compound; symmetry; system; method; remark; result
Hf₃Se₄Te₂; P3̄m1, no. 164; -; rev-vdW-DF2; -; ΔE_f -1.16 eV atom⁻¹
ordered Ge₀.₇₅Si₀.₂₅; P3m1, no. 156; biaxial ε_∥ = -0.75%, (0001) plane; PET-OMat-S (machine-learned potential); -; mean atomic volume 22.6 Å^3/atom
Hf2VNb3N6; P3m1; -; AM05; -; electronic DOS in a window of about ±0.4 eV centered on the Fermi energy 0.500 states/eV per atom
Cs₂I₆PbSn; Pmc2₁, no. 26; biaxial ε_∥ = +1.5%, (001) plane; LDA; -; mean atomic volume 41.3 Å^3/atom
ordered MoSe₁.₂₅S₀.₇₅; Cm, no. 8; -0.5% strain applied along the [010] axis; rev-vdW-DF2; -; theoretical smallest valence-to-conduction band gap at the same k-point 1.344 eV
CoFeNi₂; I4̄m2, no. 119; -; LDA; doubtful: it includes the strain energy of another functional's geometry; ΔE_f -0.01 eV atom⁻¹
CrMoO6; Amm2; -; rev-vdW-DF2; -; ΔE_f -1.80 eV atom⁻¹
CaO₆Ru₂Zr; R32, no. 155; -; PBE; -; "calculated density 6.298 g/cm^3; average nearest-neighbor distance ⟨d_NN⟩ 2.049 Å; cell parameter a 5.656 Å; c-axis lattice parameter 12.26 Å; mean distance d_avg of the 3 nearest atoms from the Zr site 2.062 Å"